1. hexagonal GaN, O–Li complex (ON–LiGa), charge 0, spin 1/2, about Cs symmetry, nucleus: Ga with 4 N at 1.94 to 1.95 Å, 4.38 Å from the atom with the most spin, mean of 2 alike: HSE06 quadrupole coupling eQVzz/h of ⁶⁹Ga 1.60 MHz, field-gradient asymmetry η 0.73, net spin on the atom (in its Voronoi cell) 0.001 electrons, net d spin on the atom (in its PAW sphere) 0.001 electrons
2. reactant complex of the gas-phase abstraction Ni(EtCp)2 + OH → Ni(cyclo[C(CH2CH2)CHCHCHCH])(EtCp) + H2O, doublet state: ωB97M-V//ωB97X-D3(BJ) (remark: not checked against measurements) enthalpy at 298 K relative to the separated reactants -102.0 kJ/mol
3. bare rutile SnO2(110), ordered monolayer of the carboxylic acid C13H26O2 (R-COOH → RCOO* + H*, R = dodecyl, H* on a surface anion), 2.33 molecules per nm², 1 per cell: r2SCAN+rVV10 on rev-vdW-DF2 geometries (remark: not checked against measurements; sensitive to the slab's thickness) reaction energy per molecule (from the uncoated surface and the gas, negative if favourable) -3.80 eV
4. anatase TiO2, substitutional Cr on the Ti site (CrTi), M_tot = 2 μ_B at q = +2, M_tot = 1 μ_B at q = +1: HSE06 (remark: the same atoms are lower as another defect; the spin is unsure; the host also self-traps holes; such energies were too low in their lab check) vertical photoionization energy (hole release from charge +2) 2.08 eV
5. amorphous Ga-Zn oxide (Ga:Zn = 5:1), O atom (bonded to 3 Ga; 3.36 Å from the defect) at interstitial H (charge -1; as a hydroxyl; nearest metals Ga at 2.4 Å, Ga at 2.5 Å, Ga at 2.8 Å, Ga at 3.0 Å and Ga at 3.2 Å): HSE06 on r2SCAN geometries (remark: such values missed their lab check; a learned potential made the glass; metals trap two of the electrons; includes a lasting rearrangement of the glass) quadrupole coupling C_Q of ¹⁷O 5.83 MHz
6. HF2⁻/NH4⁺ attack on the Si–O bond of Si(NH2)2(OH)–OSiH3 (SiON cluster model) in water, with 3 extra water molecules treated explicitly, 1 mol L⁻¹ preassembled etchant, via an associative pathway: ωB97M-V/SMD//B3LYP-D4 (remark: this method missed its lab check) electronic energy of the reactant complex relative to the separated reactants -58.3 kJ/mol, electronic energy of the first transition state relative to the separated reactants (Si-F forms) -49.2 kJ/mol, electronic energy of the first intermediate relative to the separated reactants (adduct) -116.6 kJ/mol, electronic energy of the second transition state relative to the separated reactants (H transfer) -57.8 kJ/mol, electronic energy of the second intermediate relative to the separated reactants (adduct) -101.6 kJ/mol, electronic energy of the third transition state relative to the separated reactants (Si-F forms) -83.1 kJ/mol
7. hexagonal ZnO (P63mc) with Ti substituting for 6.25% of the Zn atoms (2.6×10²¹ cm⁻³), periodic array of neutral dopants, undoped r2SCAN lattice, site symmetry m, no SOC: HSE06 on r2SCAN geometries (remark: not checked against measurements; another form is close in energy, and other methods may prefer it; one dopant per cell can't show mixed charge states) number of free electrons per dopant 1
8. Cu [Fm-3m], bound vacancy–bromine pair, vacancies in thermal equilibrium, HBr and H2 partial pressures of 1 bar each, neglecting compound formation: r²SCAN (remark: not checked against measurements) log10 of the solubility in Br atoms per host atom (100 °C) -41.9, log10 of the solubility in Br atoms per host atom (400 °C) -25.2, log10 of the solubility in Br atoms per host atom (800 °C) -17.4